Simulation summary

Within r2SCAN+D3(BJ)-ATM+SOC, the La1 Rh2 Ti2 (100) surface (space group I4/mmm) (6.4 Å thin film) is found to have an E_vac − E_F of 3.64 eV.
Within LDA, the Co1 Cu4 Pt1 (10-10) surface (space group P-3m1) (9.0 Å thin film) is found to have a mean density of states in a window of roughly ±0.2 eV centred on E_F of 0.724 states/eV per atom, a DOS spin polarization near E_F of -40.44 % and a maximum atom-resolved spin moment of 1.585 Bohr magnetons.
A neutral P vacancy in InGa2PAs2 (space group Cm) (36-atom cell, from the pure elements) was studied in MACE-MPA-0 (machine-learned potential), where its E_form equals 2.36 eV.
Mn on the Ta site (Mn_Ta) in L12 TaRh3 (sublattice concentration 1/8) was studied in r²SCAN, where its lattice constant a equals 3.859 angstrom, its mean dopant–neighbour distance over the 12 closest atoms equals 2.736 angstrom and its volume change per atom equals -0.372 %.
Within PET-OMat-S (machine-learned potential), a neutral Ni-on-Ge antisite in Ni5GeS2 (space group I4/mmm) (32-atom cell, from the pure elements) (remark: doubtful: it includes the strain energy of another functional's geometry) is found to have an E_form of 1.51 eV.
Be2 S1 Te3 Zn2 (space group Cm) was studied in LDA (remark: doubtful: it includes the strain energy of another functional's geometry), where its energy relative to the composition-weighted average of BeZnTe2 and BeZnS2 in their R3m forms equals 78.01 meV per atom.
Cu on the Mg site (Cu_Mg) in K1 Mg4 Sb3 (space group P4/mmm) (sublattice concentration 1/16) was studied in LDA, where its calculated largest gap near E_F equals 0.704 eV and its calculated occupied-unoccupied gap equals 0.000 eV.
Within SevenNet-0+D3(BJ) (machine-learned potential), P substituting for O (5-fold site) in Cd2SnO4 (space group Pbam) (1 in 16) is found to have a substitution energy of 3.89 eV.
Within LDA, the Ag3 Al2 Ga1 (010) surface (space group Pmmn) (13.1 Å thin film) is found to have a calculated energy band gap of 0.00 eV.
Within mBEEF, the Ge1 Ru1 Si1 (001) surface (space group P4/nmm) (21.5 Å thin film) (remark: doubtful: it includes the strain energy of another functional's geometry) is found to have a γ_surf of 1.20 J m⁻².
the Ba2 Ca1 S3 (010) surface (space group Immm) (12.3 Å thin film) was studied in sX-LDA, where its conduction band minimum below the vacuum level equals 2.23 eV.
Ga on the Si site (Ga_Si) in Pd1 Si1 Zr1 (space group Pnma) (sublattice concentration 1/8) was studied in r2SCAN+SOC, where its substitution energy equals 0.81 eV.
the Ge1 Mg2 Se4 (101) surface (space group I-42m) (10.5 Å thin film) was studied in GGA-PBEsol, where its conduction band minimum below the vacuum level equals 4.34 eV.
Within GGA-PBEsol, Ir2 Li3 Mg2 Zn1 (space group C222) is found to have a mean density of states in a window of roughly ±0.4 eV centred on E_F of 0.363 states/eV per atom.
As2 Os3 (space group P-3m1) was studied in N12, where its mean density of states in a window of roughly ±0.4 eV centred on E_F equals 0.708 states/eV per atom.
S1 Se3 Sn1 Ta1 (space group Pm) was studied in optPBE-vdW, where its mean density of states in a window of roughly ±0.2 eV centred on E_F equals 0.389 states/eV per atom.
Within sX-LDA, Mo substituting for Si in SiN2 (space group Pa-3) (1 in 16) is found to have a calculated largest gap near E_F of 2.562 eV, a calculated occupied-unoccupied gap of 1.631 eV, a M_tot per cell of 2 Bohr magnetons and a maximum atom-resolved spin moment of 1.839 Bohr magnetons.
Within r²SCAN, Nb substituting for Sc (next to 7 Ga) in Sc4PdGa3 (space group Pmm2) (1 in 16) is found to have a substitution energy of 1.05 eV.
the Mg1 Sc2 Zn1 (110) surface (space group P4/mmm) (9.4 Å thin film) was studied in optB86b-vdW, where its E_vac − E_F equals 3.78 eV.
Within HSE12s, La on the Sr site (La_Sr) in Bi6 Ca1 Sr1 (space group P4/mmm) (sublattice concentration 1/4) (remark: doubtful) is found to have a mean density of states in a window of roughly ±0.4 eV centred on E_F of 0.497 states/eV per atom.
Ag1 Bi1 Ni3 Sn2 (space group Cm) was studied in GGA-PBEsol (remark: without LO-TO splitting), where its maximum zone-center phonon frequency (no LO-TO splitting) equals 246 cm⁻¹.
Within HSE06, the neutral H interstitial (H_i) in Ca1 Cu1 F6 (space group R-3) (supercell of 32 atoms) is found to have a mean density of states in a window of roughly ±0.4 eV centred on E_F of 0.188 states/eV per atom, a DOS spin polarization near E_F of 99.79 %, a M_tot per cell of 5 Bohr magnetons and a maximum atom-resolved spin moment of 1.150 Bohr magnetons.
Within r²SCAN, the La1 N2 O1 Ta1 (010) surface (space group Pbcm) (11.2 Å thin film) is found to have a valence band maximum below the vacuum level of 5.30 eV.
Sn on the In site (Sn_In) in TlSe-type InGaTe2 (sublattice concentration 1/8) was studied in HSE06 (remark: doubtful: it includes the strain energy of another functional's geometry), where its substitution energy equals 0.93 eV.
Within GGA-PBEsol, Br on the Cl site (Br_Cl) in a sheet of Cl2 Co1 O8 (sublattice concentration 1/6) is found to have a conduction band minimum below the vacuum level of 6.61 eV.
A neutral vacant H site (Vac_H) in Co1 H1 O2 (space group R-3m) (supercell of 64 atoms) was studied in r²SCAN (remark: doubtful: the cell's symmetry or starting geometry may have kept it from a lower structure), where its maximum atom-resolved spin moment equals 0.158 Bohr magnetons.
C on the N site (C_N) (next to 2 Al, 1 In, 1 Sc and 2 Y) in Al1 In1 N4 Sc1 Y1 (space group Cm) (sublattice concentration 1/16) was studied in GGA-PBEsol, where its calculated largest gap near E_F equals 0.783 eV and its calculated occupied-unoccupied gap equals 0.040 eV.
TaNb6 (space group I4/mmm) was studied in r2SCAN+SOC, where its mean density of states in a window of roughly ±0.4 eV centred on E_F equals 1.371 states/eV per atom.
Within PET-MAD-S 1.6 (machine-learned potential), the Ca1 Ga2 Ru1 (11-20) surface (space group R-3m) (6.3 Å thin film) is found to have a γ_surf of 1.36 J m⁻².
Within GGA-PBEsol, Te on the S site (Te_S) in monoclinic AgCNS (sublattice concentration 1/8) is found to have a lattice constant a of 8.998 angstrom, a b-axis length of 8.088 angstrom, a unit-cell edge length c of 7.936 angstrom, a mean nearest-neighbor distance d_NN of the dopant site of 2.027 angstrom and a volume change per atom of 3.316 %.
Within PET-OMat-S (machine-learned potential), the K1 Li1 S1 (11-20) surface (space group P63/mmc) (8.3 Å thin film) is found to have a γ_surf of 0.45 J m⁻².
the Au2 In1 Pr1 (110) surface (space group Fm-3m) (5.0 Å thin film) was studied in GGA-PBEsol, where its average distance from each atom to its closest neighbor equals 2.925 angstrom, its z_max − z_min of the slab's atomic positions equals 2.565 angstrom and its shortest interatomic distance equals 2.921 angstrom.